Rb2Zn3GeP4 in #21 by r2SCAN -> density ρ 4.07 g/cm3, signed distance to the hull of all other phases (positive above) 38 meV per atom, cohesive energy (E_coh) 2.74 eV per atom
Ba5La3Ga4O16 in #1 by r2SCAN+rVV10 -> density ρ 6.23 g/cm3, signed distance to the hull of all other phases (positive above) 39 meV per atom, cohesive energy (E_coh) 5.81 eV per atom, D(EF) 0.43 per eV per atom
TiCu6Zn in #25 by r2SCAN+rVV10 -> density ρ 8.45 g/cm3, signed distance to the hull of all other phases (positive above) 50 meV per atom, cohesive energy (E_coh) 3.97 eV per atom, D(EF) 0.36 per eV per atom
Mg2InSbN4 in #7 by r2SCAN -> density ρ 5.07 g/cm3, signed distance to the hull of all other phases (positive above) 8 meV per atom, cohesive energy (E_coh) 3.88 eV per atom
ZrNbAs in Pnma by r2SCAN -> density ρ 7.85 g/cm3, signed distance to the hull of all other phases (positive above) -97 meV per atom, cohesive energy (E_coh) 5.99 eV per atom, D(EF) 0.46 per eV per atom
monoclinic LaCu6 by r2SCAN -> density ρ 8.29 g/cm3, signed distance to the hull of all other phases (positive above) 9 meV per atom, cohesive energy (E_coh) 4.01 eV per atom, D(EF) 0.42 per eV per atom
Tb2MgPd2 in #127 by BEEF-vdW -> density ρ 8.02 g/cm3, D(EF) 0.77 per eV per atom
MnFeCo2 in #123 by r2SCAN -> density ρ 8.22 g/cm3, signed distance to the hull of all other phases (positive above) 19 meV per atom, D(EF) 0.47 per eV per atom
Sc3Pd2In3 in #189 by r2SCAN -> density ρ 7.08 g/cm3, signed distance to the hull of all other phases (positive above) 1 meV per atom, cohesive energy (E_coh) 4.20 eV per atom, D(EF) 0.56 per eV per atom
Zr2ON2 in #12 by r2SCAN -> density ρ 6.18 g/cm3, signed distance to the hull of all other phases (positive above) 58 meV per atom, cohesive energy (E_coh) 7.11 eV per atom
CoCd4Zn3Sn8Sb16 in #82 by r2SCAN+rVV10 -> density ρ 5.76 g/cm3, cohesive energy (E_coh) 2.77 eV per atom, D(EF) 0.023 per eV per atom
SrCo2O4 in #11 by r2SCAN -> density ρ 5.81 g/cm3, signed distance to the hull of all other phases (positive above) 49 meV per atom, cohesive energy (E_coh) 5.07 eV per atom